First-principles data

[r2SCAN+rVV10//rev-vdW-DF2] the reaction Pt(acac)2(g) → Pt(s) + 3 C2H4(g) + 4 CO(g) + H2(g), acac: acetylacetonate (remark: this method missed its lab check, putting depositions too far uphill): electronic reaction energy = 6.39 eV, reaction free energy with each gas at 1 bar (200 °C) = 0.45 eV, reaction free energy with each gas at 1 bar (300 °C) = -0.63 eV, reaction free energy with each gas at 1 bar (400 °C) = -1.71 eV
[optB88-vdW//rev-vdW-DF2] reaction Ti(N(CH3)2)4(g) + 2 SiHCl3(g) → TiSi2(s) + 4 HCN(g) + 4 CH4(g) + 6 HCl(g) (remark: this method missed its lab check, putting depositions too far uphill): electronic reaction energy = 10.23 eV, reaction free energy with each gas at 1 bar (200 °C) = 1.89 eV, reaction free energy with each gas at 1 bar (300 °C) = 0.37 eV, reaction free energy with each gas at 1 bar (400 °C) = -1.15 eV
[RPBE//rev-vdW-DF2] reaction Ir(EtCp)(cod)(g) + 26/5 N2H4(g) → Ir(s) + 52/5 HCN(g) + 13/2 H2(g) + 23/5 CH4(g), cod: 1,5-cyclooctadiene (remark: this method missed its lab check, putting depositions too far uphill): electronic reaction energy = 5.14 eV, reaction free energy with each gas at 1 bar (200 °C) = -8.41 eV, reaction free energy with each gas at 1 bar (300 °C) = -10.69 eV, reaction free energy with each gas at 1 bar (400 °C) = -12.99 eV
[optB88-vdW//rev-vdW-DF2] reaction Co(CH2CHCH2)(CO)3(g) + 2 SiH3N(CH3)2(g) → CoSi2(s) + CH3CHCH2(g) + 2 CH3NCH2(g) + 3 CO(g) + 7/2 H2(g) (remark: this method missed its lab check, putting depositions too far uphill): electronic reaction energy = 3.43 eV, reaction free energy with each gas at 1 bar (200 °C) = -1.18 eV, reaction free energy with each gas at 1 bar (300 °C) = -2.03 eV, reaction free energy with each gas at 1 bar (400 °C) = -2.87 eV
[r2SCAN+rVV10//rev-vdW-DF2] reaction 2/3 Rh(s) + Rh(hfac)(CO)2(g) → 5/3 RhF3(s) + 5 C(s) + 2 CO2(g) + HF(g), hfac: hexafluoroacetylacetonate (remark: this method missed its lab check, putting depositions too far uphill): electronic reaction energy = -3.15 eV, reaction free energy with each gas at 1 bar (200 °C) = -4.04 eV, reaction free energy with each gas at 1 bar (300 °C) = -4.20 eV, reaction free energy with each gas at 1 bar (400 °C) = -4.36 eV
[RPBE//rev-vdW-DF2] the reaction Rh(hfac)(CO)2(g) + 7/4 O3(g) → Rh(s) + 5/4 CF4(g) + 23/4 CO(g) + 7/4 O2(g) + HF(g), hfac: hexafluoroacetylacetonate (remark: this method missed its lab check, putting depositions too far uphill): electronic reaction energy = -2.91 eV, reaction free energy with each gas at 1 bar (200 °C) = -8.46 eV, reaction free energy with each gas at 1 bar (300 °C) = -9.52 eV, reaction free energy with each gas at 1 bar (400 °C) = -10.57 eV
[RPBE//rev-vdW-DF2] the reaction Mo((CH3)3CN)2(N(CH3)2)2(g) + 2 SiH3CH3(g) → MoSi2(s) + 2 (CH3)3CNH2(g) + 2 CH3NCH2(g) + C2H4(g) + 3 H2(g) (remark: this method missed its lab check, putting depositions too far uphill): electronic reaction energy = 0.68 eV, reaction free energy with each gas at 1 bar (200 °C) = -2.60 eV, reaction free energy with each gas at 1 bar (300 °C) = -3.23 eV, reaction free energy with each gas at 1 bar (400 °C) = -3.86 eV
[RPBE//rev-vdW-DF2] the reaction 5 Ta(CH3)3Cl2(g) + 25/4 N2H4(g) → Ta5N6(s) + 13/4 N2(g) + 15 CH4(g) + 10 HCl(g) (remark: this method missed its lab check, putting depositions too far uphill): electronic reaction energy = -18.06 eV, reaction free energy with each gas at 1 bar (200 °C) = -28.42 eV, reaction free energy with each gas at 1 bar (300 °C) = -30.20 eV, reaction free energy with each gas at 1 bar (400 °C) = -31.97 eV
[r2SCAN+rVV10//rev-vdW-DF2] reaction Zr(CH3O)(MeCp)2(CH3)(g) + 2 [Al(N(CH3)2)3]2(g) → ZrAl3(s) + Al(MeCp)(g) + 7/6 cyclo[C(CH2)CHCHCHCH](g) + 12 CH3NCH2(g) + CO(g) + 9 H2(g) (remark: this method missed its lab check, putting depositions too far uphill): electronic reaction energy = 30.11 eV, reaction free energy with each gas at 1 bar (200 °C) = 11.73 eV, reaction free energy with each gas at 1 bar (300 °C) = 8.53 eV, reaction free energy with each gas at 1 bar (400 °C) = 5.33 eV
[RPBE//rev-vdW-DF2] the reaction 5 Mo(C6H6)2(g) + 6 SiH3Cl(g) → Mo5Si3(s) + 10 C6H6(g) + 3 SiCl2(g) + 9 H2(g) (remark: this method missed its lab check, putting depositions too far uphill): electronic reaction energy = -8.39 eV, reaction free energy with each gas at 1 bar (200 °C) = -15.87 eV, reaction free energy with each gas at 1 bar (300 °C) = -17.34 eV, reaction free energy with each gas at 1 bar (400 °C) = -18.82 eV
[r2SCAN+rVV10//rev-vdW-DF2] the reaction W(s) + Si2H6(g) → WSi2(s) + 3 H2(g) (remark: not checked against measurements): electronic reaction energy = -1.48 eV, reaction free energy with each gas at 1 bar (200 °C) = -2.43 eV, reaction free energy with each gas at 1 bar (300 °C) = -2.60 eV, reaction free energy with each gas at 1 bar (400 °C) = -2.78 eV
[optB88-vdW//rev-vdW-DF2] the reaction Cu(hfac)2(g) + 4 Al(CH3)3(g) → CuAl2(s) + 2 Al(hfac)(CH3)2(g) + 8/3 CH3CCH(g) + 20/3 H2(g), hfac: hexafluoroacetylacetonate (remark: this method missed its lab check, putting depositions too far uphill): electronic reaction energy = 2.31 eV, reaction free energy with each gas at 1 bar (200 °C) = -1.77 eV, reaction free energy with each gas at 1 bar (300 °C) = -2.41 eV, reaction free energy with each gas at 1 bar (400 °C) = -3.06 eV
[RPBE//rev-vdW-DF2] reaction ScCp3(g) + SiH3N(CH3)2(g) → ScSi(s) + 3 CpH(g) + CH3NCH2(g) + 1/2 H2(g) (remark: this method missed its lab check, putting depositions too far uphill): electronic reaction energy = 2.00 eV, reaction free energy with each gas at 1 bar (200 °C) = 0.07 eV, reaction free energy with each gas at 1 bar (300 °C) = -0.31 eV, reaction free energy with each gas at 1 bar (400 °C) = -0.68 eV
[optB88-vdW//rev-vdW-DF2] reaction 3 Ni(tmeda)Cl2(g) + 7 AlI3(g) → Ni3Al(s) + 6 AlClI2(g) + 3 tmeda(g) + 9/2 I2(g), tmeda: tetramethylethylenediamine (remark: this method missed its lab check, putting depositions too far uphill): electronic reaction energy = 2.91 eV, reaction free energy with each gas at 1 bar (200 °C) = -0.34 eV, reaction free energy with each gas at 1 bar (300 °C) = -0.94 eV, reaction free energy with each gas at 1 bar (400 °C) = -1.54 eV
[RPBE//rev-vdW-DF2] the reaction ZrCp2Cl2(g) + 2 SiH3N(CH3)2(g) → ZrSi2(s) + 6 C2H4(g) + 2 HCN(g) + 2 HCl(g) (remark: this method missed its lab check, putting depositions too far uphill): electronic reaction energy = 6.52 eV, reaction free energy with each gas at 1 bar (200 °C) = 1.08 eV, reaction free energy with each gas at 1 bar (300 °C) = 0.01 eV, reaction free energy with each gas at 1 bar (400 °C) = -1.04 eV
[r2SCAN+rVV10//rev-vdW-DF2] reaction Ni(dmap)2(g) + 2 AlH(CH3)2(g) → Ni(s) + 2 Al(dmap)(CH3)2(g) + H2(g), dmap: 1-dimethylamino-2-propoxide (remark: this method missed its lab check, putting depositions too far uphill): electronic reaction energy = -5.17 eV, reaction free energy with each gas at 1 bar (200 °C) = -4.80 eV, reaction free energy with each gas at 1 bar (300 °C) = -4.75 eV, reaction free energy with each gas at 1 bar (400 °C) = -4.69 eV
[rev-vdW-DF2] reaction 3.362 W(s) + CH3CH(CH3)OH(g) → 0.02128 W17O47(s) + 3 WC(s) + 4 H2(g) (remark: not checked against measurements): electronic reaction energy = -1.14 eV, reaction free energy with each gas at 1 bar (200 °C) = -3.40 eV, reaction free energy with each gas at 1 bar (300 °C) = -3.68 eV, reaction free energy with each gas at 1 bar (400 °C) = -3.97 eV
[RPBE//rev-vdW-DF2] HfI4(g) + 2 SiH4(g) → HfSi2(s) + 2 H2(g) + 4 HI(g) (remark: this method missed its lab check, putting depositions too far uphill): electronic reaction energy = 3.37 eV, reaction free energy with each gas at 1 bar (200 °C) = 1.55 eV, reaction free energy with each gas at 1 bar (300 °C) = 1.22 eV, reaction free energy with each gas at 1 bar (400 °C) = 0.88 eV
[RPBE//rev-vdW-DF2] the reaction MoO2(acac)2(g) + 6 SiH4(g) → Mo(s) + 10/3 CH3CCH(g) + 6 SiO(g) + 37/3 H2(g), acac: acetylacetonate (remark: this method missed its lab check, putting depositions too far uphill): electronic reaction energy = 12.43 eV, reaction free energy with each gas at 1 bar (200 °C) = 1.67 eV, reaction free energy with each gas at 1 bar (300 °C) = -0.35 eV, reaction free energy with each gas at 1 bar (400 °C) = -2.38 eV
[rev-vdW-DF2] reaction 2 NiCp(NO)(g) + 3 Al(CH3)3(g) → Ni2Al3(s) + 2 CpH(g) + HCN(g) + 2 CO(g) + 1/2 N2(g) + 6 CH4(g) (remark: this method missed its lab check, putting depositions too far uphill): electronic reaction energy = -5.98 eV, reaction free energy with each gas at 1 bar (200 °C) = -9.45 eV, reaction free energy with each gas at 1 bar (300 °C) = -10.14 eV, reaction free energy with each gas at 1 bar (400 °C) = -10.81 eV
[RPBE//rev-vdW-DF2] reaction 9 Cu(dmap)2(g) + 18 [Al(CH3)2Cl]2(g) → Cu9Al4(s) + 18 Al(dmap)Cl2(g) + 14 Al(CH3)3(g) + 30 CH3(g), dmap: 1-dimethylamino-2-propoxide (remark: this method missed its lab check, putting depositions too far uphill): electronic reaction energy = 25.72 eV, reaction free energy with each gas at 1 bar (200 °C) = -2.40 eV, reaction free energy with each gas at 1 bar (300 °C) = -7.56 eV, reaction free energy with each gas at 1 bar (400 °C) = -12.66 eV
[rev-vdW-DF2] the reaction W(CO)6(g) + 12 H2(g) → W(s) + 3 C2H4(g) + 6 H2O(g) (remark: this method missed its lab check, putting depositions too far uphill): electronic reaction energy = -4.48 eV, reaction free energy with each gas at 1 bar (200 °C) = -0.72 eV, reaction free energy with each gas at 1 bar (300 °C) = -0.36 eV, reaction free energy with each gas at 1 bar (400 °C) = 0.05 eV
[rev-vdW-DF2] reaction 1/3 Ru3(CO)12(g) + Al(CH3)3(g) → RuAl(s) + 3/2 C2H6(g) + 4 CO(g) (remark: this method missed its lab check, putting depositions too far uphill): electronic reaction energy = 1.00 eV, reaction free energy with each gas at 1 bar (200 °C) = -1.62 eV, reaction free energy with each gas at 1 bar (300 °C) = -2.14 eV, reaction free energy with each gas at 1 bar (400 °C) = -2.64 eV
[r2SCAN+rVV10//rev-vdW-DF2] the reaction Ni(iPr-amd)2(g) + 3 Al(N(CH3)2)3(g) → NiAl3(s) + HiPr-amd(g) + CH3CHCH2(g) + 9 CH3NCH2(g) + CH3CCH(g) + CH3CN(g) + 9/2 H2(g) + NH3(g), HiPr-amd: N,N'-diisopropylacetamidine, iPr-amd: N,N'-diisopropylacetamidinate (remark: this method missed its lab check, putting depositions too far uphill): electronic reaction energy = 15.70 eV, reaction free energy with each gas at 1 bar (200 °C) = 2.88 eV, reaction free energy with each gas at 1 bar (300 °C) = 0.60 eV, reaction free energy with each gas at 1 bar (400 °C) = -1.67 eV